Calculated properties

1. Zn2Ga3AlO8 [R-3m]: SevenNet-l3i5 (machine-learned potential) volume per atom 10.5 Å3/atom
2. Cd₃SSe₂ [Cm]: r2SCAN volume per atom 27.7 Å3/atom
3. ordered Ba₀.₅Ca₀.₅N₂ [C2], -3% (001) biaxial strain: MS-PBEl near-Fermi-level density of states (DOS, window half-width ≈ 0.2 eV) 0.472 states/eV per atom
4. Al₂Cl₂I₃Br [P1]: r²SCAN+D3(BJ) m_e* 0.91 m0
5. ordered InP₀.₅Sb₀.₅ [C2/m]: PBEsol E_form -0.01 eV/atom
6. Hf₂InN [P6₃/mmc]: PBEsol (remark: without LO-TO splitting) highest optical phonon frequency at Γ 542 cm^-1
7. YTaN₂O [Ima2]: WC m_e* 0.46 m0
8. Li2SrI4 [C2/m]: HSE06 mass density 3.604 g/cm^3, nearest-neighbor distance averaged over all atoms 2.829 Å, cell length a 15.22 Å, lattice parameter b 4.806 Å, unit cell dimension c 7.855 Å, conventional unit-cell parameter β 102.5 °